Computed values

[r²SCAN+rVV10] K₂NiC₂N₂ (P4₂/mnm): ΔE_f = -0.2 eV per atom
[r²SCAN+rVV10] CdCON₂H₄Cl₂ (P1̄): bulk modulus = 20 GPa
[r²SCANh] MoBa₃O₆ (P2₁/c): net magnetic moment μ = 0.0 μ_B/atom
[HSE06] Si2S3 (R-3): calculated minimum direct band gap = 3.87 eV
[RPA, on RPBE's structures] Ga₄NbZr(0 0 1) slab (C2/m), sites: 2: CO adsorption energy (RPA) = -1.39 eV
[r²SCAN+rVV10] HoNaGe₂Te₄ (R3̄m): V/N = 29 Å³ per atom
[r²SCAN] CaGdAlO4 (Cmcm): largest local moment = 6.85 μ_B, magnetic polarization J = 0.00 T, energy gain of the FM state over the most stable alternative spin configuration = -1 meV per magnetic atom
[r²SCAN+rVV10] LuLaSe₃ (Pnma): mass density = 7.20 g/cm3, energy relative to the most stable decomposition products = 31 meV atom⁻¹, atomisation energy per atom = 5.58 eV per atom